Sb-doped anatase TiO2 (I41/amd) with 6.25% of the Ti sites substituted (1.8×10²¹ cm⁻³) (neutral dopants on a regular lattice, r2SCAN cell of the dopant-free crystal, SOC off) was studied in HSE06 on r2SCAN geometries (remark: this method missed its lab check), where its rigid-band electron optical effective mass of the undoped host at equal carrier density equals 1.01 m_e and its unscreened Drude plasma frequency of the pure host with equivalent rigid-band electron doping equals 1.58 eV. SiGe (F-43m) with a substitutional beryllium concentration of 1.5×10²¹ cm⁻³ (6.25% of the germanium sublattice) (ordered alloy, neutral dopants in a periodic supercell, undoped r2SCAN lattice parameters, without SOC) was studied in LAK on r2SCAN geometries (remark: the same calculation in HSE06 missed its lab check), where its m_opt (pristine host, rigid-band model, equal hole density) equals 0.405 m_e and its bare plasma frequency ωp of the pristine host under rigid-band p-type doping to the same carrier density equals 3.16 eV. Within HSE06 on r2SCAN geometries, InAlP2 (P-4m2) with a substitutional Be concentration of 6.8×10²⁰/cm³ (6.25% of In lattice sites) (ordered alloy, neutral dopants in a periodic supercell, undoped r2SCAN lattice parameters, without SOC) (remark: this method missed its lab check) is found to have a m_opt (pristine host, rigid-band model, equal hole density) of 0.637 m_e and a bare plasma frequency ωp of the pristine host under rigid-band p-type doping to the same carrier density of 1.21 eV. Within r²SCAN, heavily silicon-doped InAlP2 (P-4m2) with 12.5% indium-site substitution (1.4×10²¹ cm⁻³) (ordered alloy, neutral dopants in a periodic supercell, undoped r2SCAN lattice parameters, without SOC) (remark: the same calculation in HSE06 missed its lab check) is found to have a rigid-band electron optical effective mass of the undoped host at equal carrier density of 0.446 m_e and an unscreened Drude plasma frequency of the pure host with equivalent rigid-band electron doping of 2.05 eV. Within TASK on r2SCAN geometries, SiGe (F-43m) with a substitutional magnesium concentration of 1.5×10²¹ cm⁻³ (6.25% of the germanium sublattice) (ordered alloy, neutral dopants in a periodic supercell, undoped r2SCAN lattice parameters, without SOC) (remark: the same calculation in HSE06 missed its lab check) is found to have a m_opt (pristine host, rigid-band model, equal hole density) of 0.364 m_e and a bare plasma frequency ωp of the pristine host under rigid-band p-type doping to the same carrier density of 3.33 eV.